Calculated properties

- dissociative electron capture by gaseous SiHFCl to give SiFCl⁻ and atomic hydrogen: CCSD(T)//ωB97X-D3(BJ) (remark: not checked against measurements) thermochemical threshold energy at 0 K 1.13 eV
- SiH2N(C(CH3)(NCH3))(CH3) adsorbed on Si-terminated CoSi2(111): rev-vdW-DF2 (remark: this method missed its lab check) formation energy (against CH4(g), NH3(g), SiH4(g) and H2(g)) 1.95 eV
- a-TiO2 slab with 4.1 surface OH per nm², reaction O-H* + Ru(tmm)(CO)3 → O-Ru(CO)3(tmm·H)* (Ru(tmm)(CO)3 = tricarbonyl(trimethylenemethane)ruthenium) at a full inhibitor layer of butylphosphonic acid (bound by BuPO3H2 + OH* → PC4H10O3* + H2O; 3.4 per nm²), cell footprint 1.46 nm², gas pressure set to 10 Pa: transition-state theory on r2SCAN+rVV10 (remark: not checked against measurements; from a constrained structure, not a true saddle; one patch of a glass that a learned potential made; the final products' energy is unknown; with estimated vibrations) log10 of the net rate per site in s⁻¹, ignoring competing reactions (150 °C) -63.1, log10 of the net rate per site in s⁻¹, ignoring competing reactions (250 °C) -51.2, log10 of the net rate per site in s⁻¹, ignoring competing reactions (350 °C) -43.1
- a shorted capacitor of tetragonal (P4mm) PbTiO3 (001) between SrO-ended SrRuO3(001) electrodes, 17 cation planes thick, ending in TiO2, cubic perovskite SrRuO3 strained to fit the film, abrupt single-domain model, with Hf in place of all the outermost cations at its top interface, polarized toward the top interface, planes counted from the interface that the polarization points away from: r2SCAN+rVV10 (remark: not checked against measurements) mean cation Bader charge in cation plane 13 2.31 e, mean cation Bader charge in cation plane 14 1.44 e, mean cation Bader charge in cation plane 15 2.31 e, mean cation Bader charge in cation plane 16 1.44 e, mean cation Bader charge in cation plane 17 2.56 e
- a-Si3N4 with 4.3 NH2/nm² and 4.3 NH/nm², reaction [C5H7O2]* + Hf(OiPr)4 → OiPr* + [C5H7O2]Hf(OiPr)3 (Hf(OiPr)4 = tetraisopropoxohafnium) at a full inhibitor layer of acetylacetone (enol) (bound by Hacac + NH2* → C5H7O2* + NH3; 3.4 per nm²), less one molecule per cell,, cell footprint 1.16 nm², gas pressure set to 10 Pa: transition-state theory on ωB97M-V//r2SCAN+rVV10 (remark: not checked against measurements; crowded by its periodic images; its edge-sharing tetrahedra may be unusually reactive; one patch of a glass that a learned potential made; the slab has a lower form; with estimated vibrations) log10 of the rate constant of the reaction from the adsorbed state in s⁻¹ (250 °C) -15.3
- amorphous phase of In-Ga-Zn-O with 2:3:1 cation stoichiometry, O atom (bonded to 2 In and 2 Ga; 3.59 Å from the defect) at interstitial H (charge -1; as a hydroxyl; nearest metals Zn at 2.5 Å, Ga at 2.6 Å, In at 2.8 Å, In at 2.9 Å and In at 3.0 Å): HSE06 on r2SCAN geometries (remark: such values missed their lab check; a learned potential made the glass; metals trap two of the electrons, and in HSE06 such forms are almost never as stable as charge +1; includes a lasting rearrangement of the glass; the sign means little, as η is near 1) quadrupole coupling C_Q of ¹⁷O -3.18 MHz
- amorphous phase of In-Ga-Zn-O with 4:2:3 cation stoichiometry, O atom (neighbours Ga at 1.78 Å (which has 4 O), In at 2.05 Å (5 O)), melt-quench model no. 4, without defects, 1 eV smearing, energy calibration from the experimental ZnO peak position: r2SCAN with a full core hole (remark: not checked against measurements; a learned potential made the glass) peak cross-section of the O K-edge absorption (1st of 3 peaks) 1.08 Mb, peak cross-section of the O K-edge absorption (2nd of 3 peaks) 0.75 Mb, peak cross-section of the O K-edge absorption (3rd of 3 peaks) 0.44 Mb
- gaseous Mo(NMe2)2, name: bis(dimethylamido)molybdenum: r2SCAN-D4//ωB97X-D3(BJ) electronic energy of the triplet relative to the quintet 0.65 eV
- the reaction Me-amd* → CH3NC(CH3)NCH2* + H* on Ru(0001), Me-amd: N,N'-dimethylacetamidinate: harmonic transition-state theory on rev-vdW-DF2 (remark: this method missed its lab check on barriers) log10 of the forward rate constant in s⁻¹ (200 °C) 10.0, log10 of the forward rate constant in s⁻¹ (300 °C) 10.6, log10 of the forward rate constant in s⁻¹ (400 °C) 11.1, log10 of the backward rate constant in s⁻¹ (300 °C, per site at unit coverages) 5.9
- MoP [P-6m2], free-standing 1.68 nm thick (10-10) film, 12 atomic layers, unlike faces with the top one P-terminated: RPBE on rescaled r2SCAN geometries density of states at the Fermi level 0.549 states/(eV atom)
- substitution of Si by S at the coincidence interface formed by the Si-terminated (111) surface of CoSi2 and the Ta-terminated (0001) surface of WC-type TaN, one solute atom per 0.86 nm², with TaN strained -2.2% and -2.2% to fit a 7:12 surface-cell match at 10.9° rotation: r2SCAN (remark: not checked against measurements; an idealized interface, with no sites tried inside the TaN) segregation energy from a substitutional site in bulk CoSi2 (negative if bound) (most stable site) -1.04 eV
- aqueous [Mn(C2H4O7P2)(H2O)4]²⁻, octahedral, sextet, ligand bound by 2 phosphoryl O, protonated at alcohol O; ligand, in any protonation state: 1-hydroxyethane-1,1-diphosphonate: B3LYP-D4/C-PCM with no outer waters shortest bond length from Mn to the ligand's phosphoryl O 2.120 Å, longest bond length from Mn to the ligand's phosphoryl O 2.126 Å, shortest bond length from Mn to water 2.251 Å, longest bond length from Mn to water 2.276 Å
- α-cristobalite SiO2(101) with 4.9 Q³ silanols/nm², Ta atom (in C8H24N4Ta; bonded to 4 N, and to O of the surface) of the adsorbed product of the step O-H* + Ta(NMe2)5 → O-Ta(NMe2)4* + HNMe2, θ = 0.61 nm⁻²: HSE06 ΔSCF on r2SCAN+rVV10 geometries (remark: its lab check passed, but had no case like this; its calibration, in a metal, may not carry over; the product may have lower forms; less sure for a transition metal in a compound) core-level Ta 4f7/2 binding energy (from the vacuum level of the adsorbate-free surface, calibrated to one measured line) 30.26 eV
- wurtzite Ga0.75Sc0.25N doped with 12.5% La on the cation sites, 0 GPa, Ga30Sc12La6N48 quasirandom supercell, single configuration: r2SCAN (remark: the same calculation in r2SCAN+rVV10 missed its lab check) optical permittivity perpendicular to c 6.18, optical permittivity along c 6.33
- gaseous ZrCl3(NCO), name: trichloro(isocyanato)zirconium: r2SCAN-D4//ωB97X-D3(BJ) (remark: not checked against measurements) vertical ionization energy 10.80 eV, adiabatic ionization energy 10.72 eV, vertical electron affinity 0.96 eV, adiabatic electron affinity 1.54 eV, anion vertical detachment energy 2.18 eV
- bare monoclinic ZrO2(-111), ordered monolayer of the carboxylic acid C9H18O2 (R-COOH → RCOO* + H*, R = octyl, H* on a surface anion), 2.25 molecules per nm², 1 per cell: rev-vdW-DF2 (remark: this kind of calculation missed its lab check; such tilts were far too large) tilt of the tails from the surface normal 80 degrees
- polar orthorhombic (Pca21) ZrO2 with N on 3.12% of the anion sites and F on 3.12% of the anion sites, stress-free, Zr32O60N2F2 cell, single domain, axis 1 the long one and 3 along the polarization as counted from fluorite: r2SCAN+rVV10 (remark: not checked against measurements) elastic constant C11 378 GPa, elastic constant C22 387 GPa, elastic constant C33 385 GPa, elastic constant C23 130 GPa, elastic constant C13 112 GPa, elastic constant C12 147 GPa
- Si(100)-(2×1):H surface (one H per dimer atom) after substitution of Cl for H at 5.1 sites/nm², recoil ejection of Cl from the surface, momentum imparted along the outward normal to the topmost atom, Cl, held to the surface by 1 Cl-Si bond, 1.18 nm² surface cell at 0 K: r2SCAN molecular dynamics (remark: this method missed its lab check on differences between elements' cohesive energies; from the kinematics of one elastic head-on hit from behind, so not a sputtering threshold) minimum He ion energy to give the threshold recoil 13.7 eV, minimum Ne ion energy to give the threshold recoil 5.41 eV, minimum Ar ion energy to give the threshold recoil 5.02 eV, minimum Kr ion energy to give the threshold recoil 5.99 eV, minimum Xe ion energy to give the threshold recoil 7.48 eV, minimum electron energy to give the threshold recoil 75.3 keV
- melt-quenched amorphous InGaZnO4 (quench rate 270 K/ps), Zn atom (with a share of the trapped electrons; neighbours O at 2.00, 2.01, 2.14 and 2.15 Å; nearest metal In at 2.72 Å; 5.16 Å from the defect) at an O vacancy holding one H (charge -1; as H on metal; the missing O was bonded to 2 In and 2 Ga; nearest metals Ga at 2.1 Å, In at 2.4 Å, Ga at 2.4 Å, In at 2.8 Å and In at 3.2 Å): HSE06 ΔSCF on r2SCAN geometries (remark: not checked against measurements; a learned potential made the glass; it may ionize in a larger cell; metals trap two of the electrons, and in HSE06 such forms are almost never as stable as charge +1; includes a lasting rearrangement of the glass; without the cell's charged background, about 0.2 eV higher per unit of positive charge) core-level Zn 2p binding-energy shift (relative to its element's mean in the defect-free film) -0.41 eV
- gas-phase ion-pair formation e⁻ + GeMe3(CH2tBu) → GeMe2(CH2tBu)⁺ + CH3⁻ + e⁻: B2GP-PLYP-D3(BJ)//ωB97X-D3(BJ) (remark: not checked against measurements) thermochemical threshold energy at 0 K 9.39 eV
- nickel–niobium neutral-atom pair in isolation, spin treatment: unrestricted, state: lowest found: scalar-relativistic r2SCAN expectation value of S² (1.2 Å apart) 3.82, expectation value of S² (1.3 Å apart) 3.81, expectation value of S² (1.4 Å apart) 3.80, expectation value of S² (1.5 Å apart) 3.81, expectation value of S² (1.6 Å apart) 3.76, expectation value of S² (1.8 Å apart) 3.79
- a free-standing (100) film of 6 cation layers cut from monoclinic (P21/c) HfO2, 2×1 cell, bare: one-shot HSE06 on r2SCAN+rVV10 orbitals and geometries (remark: this method missed its lab check; the k-mesh can miss a band edge) ionisation energy (from the bulk band edge, mean of both faces) 8.67 eV
- amorphous In-Ga oxide (In:Ga = 3:1), O atom (bonded to 2 In and 1 Ga; 2.69 Å from the defect) at an O vacancy holding two H (charge 0; as two H on metals; the missing O was bonded to 2 In and 2 Ga; nearest metals Ga at 2.1 Å, In at 2.1 Å, Ga at 2.2 Å, In at 2.5 Å and Ga at 3.3 Å): LAK on r2SCAN geometries (remark: such values missed their lab check; a learned potential made the glass) quadrupole coupling C_Q of ¹⁷O 3.95 MHz
- (10-10) 180° domain wall in wurtzite Ga0.630Sc0.370N, zigzag IDB* wall, 1 random configuration, cell size 216 sites: HSE06 on r2SCAN+rVV10 geometries (remark: not checked against measurements) wall energy 179 mJ/m², mean barrier for the wall to move one step, held flat 305 mJ/m²